DFT results

Compound	Space group	Method	Remark	Result
rhombohedral HgMn4S2Te3	R3m, rhombohedral	MACE-MPA-0 (machine-learned potential)	not the ground state	stiffness matrix element C44 12.62 GPa; ν_VRH 0.319; longitudinal acoustic velocity (polycrystalline average) 3.407 km s⁻¹; aggregate shear-wave velocity V_S 1.757 km s⁻¹; θ_D^el 189.7 K
tetragonal Ba2Zn	I4/mcm, tetragonal	PET-MAD-S 1.6 (machine-learned potential)	-	stiffness matrix element C44 7.41 GPa; ν_VRH 0.269; longitudinal acoustic velocity (polycrystalline average) 2.556 km s⁻¹; aggregate shear-wave velocity V_S 1.438 km s⁻¹; θ_D^el 135.5 K
rhombohedral Co3GeSr2	R-3m, rhombohedral	MACE-MPA-0 (machine-learned potential)	-	stiffness matrix element C44 23.62 GPa; ν_VRH 0.328; longitudinal acoustic velocity (polycrystalline average) 4.137 km s⁻¹; aggregate shear-wave velocity V_S 2.093 km s⁻¹; θ_D^el 266.4 K
tetragonal AgAsO4Zn	I-4, tetragonal	MACE-MPA-0 (machine-learned potential)	-	stiffness matrix element C44 25.23 GPa; ν_VRH 0.324; longitudinal acoustic velocity (polycrystalline average) 4.049 km s⁻¹; aggregate shear-wave velocity V_S 2.064 km s⁻¹; θ_D^el 275.2 K
InAl3AsSb3	R3m	PET-OMAD-S (machine-learned potential)	-	stiffness matrix element C44 22.20 GPa; ν_VRH 0.287; theoretical Vickers hardness (H_v, empirical model) 3.763 GPa; longitudinal acoustic velocity (polycrystalline average) 4.264 km s⁻¹; aggregate shear-wave velocity V_S 2.330 km s⁻¹; θ_D^el 252.5 K
Hf2ZrTaN4	P3m1	MACE-MPA-0 (machine-learned potential)	-	stiffness matrix element C44 133.3 GPa; ν_VRH 0.271; longitudinal acoustic velocity (polycrystalline average) 6.267 km s⁻¹; aggregate shear-wave velocity V_S 3.511 km s⁻¹; θ_D^el 515.4 K
tetragonal CMgMoNi2	P4/mmm, tetragonal	PET-OMat-S (machine-learned potential)	-	stiffness matrix element C44 61.92 GPa; ν_VRH 0.294; longitudinal acoustic velocity (polycrystalline average) 6.596 km s⁻¹; aggregate shear-wave velocity V_S 3.562 km s⁻¹; θ_D^el 512.1 K
tetragonal Al5AsN4	I-4m2, tetragonal	PET-OMat-S (machine-learned potential)	-	stiffness matrix element C44 96.10 GPa; ν_VRH 0.288; theoretical Vickers hardness (H_v, empirical model) 11.18 GPa; longitudinal acoustic velocity (polycrystalline average) 8.400 km s⁻¹; aggregate shear-wave velocity V_S 4.584 km s⁻¹; θ_D^el 655.2 K
cubic IrTa2Ti	Fm-3m, cubic	HSE06	-	stiffness matrix element C44 64.27 GPa; ν_VRH 0.365; longitudinal acoustic velocity (polycrystalline average) 4.631 km s⁻¹; aggregate shear-wave velocity V_S 2.134 km s⁻¹; θ_D^el 283.6 K
tetragonal CrNi8V	P4/m, tetragonal	PBEsol	-	stiffness matrix element C44 159.4 GPa; ν_VRH 0.306; longitudinal acoustic velocity (polycrystalline average) 6.591 km s⁻¹; aggregate shear-wave velocity V_S 3.484 km s⁻¹; θ_D^el 528.7 K
tetragonal In6ScY	P4/mmm, tetragonal	MACE-MPA-0 (machine-learned potential)	-	stiffness matrix element C44 21.02 GPa; ν_VRH 0.294; longitudinal acoustic velocity (polycrystalline average) 3.546 km s⁻¹; aggregate shear-wave velocity V_S 1.916 km s⁻¹; θ_D^el 219.6 K
trigonal Al3As2InN2	P3m1, trigonal	MACE-MPA-0 (machine-learned potential)	-	stiffness matrix element C44 38.11 GPa; ν_VRH 0.339; theoretical Vickers hardness (H_v, empirical model) 5.008 GPa; longitudinal acoustic velocity (polycrystalline average) 5.590 km s⁻¹; aggregate shear-wave velocity V_S 2.757 km s⁻¹; θ_D^el 353.1 K
trigonal Ga2GeRu2	P-3m1, trigonal	MACE-MPA-0 (machine-learned potential)	-	stiffness matrix element C44 39.76 GPa; ν_VRH 0.351; longitudinal acoustic velocity (polycrystalline average) 4.767 km s⁻¹; aggregate shear-wave velocity V_S 2.284 km s⁻¹; θ_D^el 302.8 K
cubic AuMgTiZn	F-43m, cubic	PBEsol	-	stiffness matrix element C44 82.26 GPa; ν_VRH 0.320; longitudinal acoustic velocity (polycrystalline average) 4.512 km s⁻¹; aggregate shear-wave velocity V_S 2.320 km s⁻¹; θ_D^el 305.7 K
tetragonal AuI2Rb3	I4/mmm, tetragonal	PET-MAD-S 1.6 (machine-learned potential)	-	stiffness matrix element C44 2.89 GPa; ν_VRH 0.264; longitudinal acoustic velocity (polycrystalline average) 2.080 km s⁻¹; aggregate shear-wave velocity V_S 1.179 km s⁻¹; θ_D^el 107.5 K
tetragonal SeSi2TeTi2	P4mm, tetragonal	PET-MAD-S 1.6 (machine-learned potential)	doubtful: it relaxed to a cell whose proportions differ from the given one's by over 8%	stiffness matrix element C44 30.76 GPa; ν_VRH 0.175; longitudinal acoustic velocity (polycrystalline average) 4.451 km s⁻¹; aggregate shear-wave velocity V_S 2.794 km s⁻¹; θ_D^el 343.2 K
rhombohedral Li2Na2P2Sr	R-3m, rhombohedral	MACE-MPA-0 (machine-learned potential)	-	stiffness matrix element C44 27.03 GPa; ν_VRH 0.212; longitudinal acoustic velocity (polycrystalline average) 5.884 km s⁻¹; aggregate shear-wave velocity V_S 3.558 km s⁻¹; θ_D^el 423.9 K
tetragonal La4Sc	I4/m, tetragonal	PET-MAD-S 1.6 (machine-learned potential)	doubtful: it relaxed to a cell whose proportions differ from the given one's by over 8%	stiffness matrix element C44 15.76 GPa; ν_VRH 0.362; longitudinal acoustic velocity (polycrystalline average) 2.853 km s⁻¹; aggregate shear-wave velocity V_S 1.325 km s⁻¹; θ_D^el 137.7 K
tetragonal GaN4PZn2	I-4, tetragonal	PET-MAD-S 1.6 (machine-learned potential)	-	stiffness matrix element C44 155.7 GPa; ν_VRH 0.261; longitudinal acoustic velocity (polycrystalline average) 7.680 km s⁻¹; aggregate shear-wave velocity V_S 4.370 km s⁻¹; θ_D^el 658.6 K
MnCo2Pt	P4/mmm	SevenNet-l3i5 (machine-learned potential)	-	stiffness matrix element C44 115.2 GPa; ν_VRH 0.253; longitudinal acoustic velocity (polycrystalline average) 4.625 km s⁻¹; aggregate shear-wave velocity V_S 2.659 km s⁻¹; θ_D^el 377.6 K
tetragonal AlNiP	P4/nmm, tetragonal	PET-OMat-S (machine-learned potential)	-	stiffness matrix element C44 40.30 GPa; ν_VRH 0.351; longitudinal acoustic velocity (polycrystalline average) 5.909 km s⁻¹; aggregate shear-wave velocity V_S 2.831 km s⁻¹; θ_D^el 400.7 K
tetragonal LuO8ScTa2	I-4m2, tetragonal	PBEsol	-	stiffness matrix element C44 -133.7 GPa
tetragonal BaN2Sn	I-42d, tetragonal	PET-OMAD-S (machine-learned potential)	-	stiffness matrix element C44 37.47 GPa; ν_VRH 0.341; longitudinal acoustic velocity (polycrystalline average) 4.357 km s⁻¹; aggregate shear-wave velocity V_S 2.142 km s⁻¹; θ_D^el 271.8 K
rhombohedral Hg4STe3	R3m, rhombohedral	PBEsol	-	stiffness matrix element C44 11.89 GPa; ν_VRH 0.361; longitudinal acoustic velocity (polycrystalline average) 2.818 km s⁻¹; aggregate shear-wave velocity V_S 1.315 km s⁻¹; θ_D^el 138.7 K
trigonal Ag5O3Zr	P31m, trigonal	SevenNet-0 (machine-learned potential)	-	stiffness matrix element C44 23.35 GPa; ν_VRH 0.391
trigonal InNiPdSn2	P3m1, trigonal	SevenNet-0 (machine-learned potential)	-	stiffness matrix element C44 14.72 GPa; ν_VRH 0.448; longitudinal acoustic velocity (polycrystalline average) 3.402 km s⁻¹; aggregate shear-wave velocity V_S 1.047 km s⁻¹; θ_D^el 131.0 K
trigonal Al2MoTi3	P-3m1, trigonal	HSE06	-	stiffness matrix element C44 77.48 GPa; ν_VRH 0.268; longitudinal acoustic velocity (polycrystalline average) 7.169 km s⁻¹; aggregate shear-wave velocity V_S 4.035 km s⁻¹; θ_D^el 532.9 K
rhombohedral BiCsS2	R3m, rhombohedral	MACE-MPA-0 (machine-learned potential)	-	stiffness matrix element C44 17.33 GPa; ν_VRH 0.286; longitudinal acoustic velocity (polycrystalline average) 3.316 km s⁻¹; aggregate shear-wave velocity V_S 1.815 km s⁻¹; θ_D^el 190.5 K
trigonal AuRu	P-3m1, trigonal	PET-OMAD-S (machine-learned potential)	-	stiffness matrix element C44 41.41 GPa; ν_VRH 0.354; longitudinal acoustic velocity (polycrystalline average) 4.324 km s⁻¹; aggregate shear-wave velocity V_S 2.057 km s⁻¹; θ_D^el 278.1 K
rhombohedral BaSi6Y2	R-3m, rhombohedral	PET-OMat-S (machine-learned potential)	-	stiffness matrix element C44 43.03 GPa; ν_VRH 0.387
trigonal AlGaN4Sc2	P3m1, trigonal	SevenNet-l3i5 (machine-learned potential)	-	stiffness matrix element C44 48.57 GPa; ν_VRH 0.335; longitudinal acoustic velocity (polycrystalline average) 7.806 km s⁻¹; aggregate shear-wave velocity V_S 3.888 km s⁻¹; θ_D^el 554.1 K
trigonal BrHgLiS	P3m1, trigonal	PET-OMat-S (machine-learned potential)	-	stiffness matrix element C44 6.98 GPa; ν_VRH 0.351; longitudinal acoustic velocity (polycrystalline average) 2.991 km s⁻¹; aggregate shear-wave velocity V_S 1.434 km s⁻¹; θ_D^el 160.3 K